DFT results

## Au3 Ba1 Si1 (P4/nmm, no. 129)
SevenNet-0 (machine-learned potential) results
Voigt–Reuss–Hill shear modulus: 15.95 GPa
Hill Young's modulus E_H: 44.12 GPa
elastic stiffness c11: 67.59 GPa
elastic stiffness c12: 50.10 GPa
elastic stiffness c13: 62.99 GPa
elastic stiffness c33: 115.7 GPa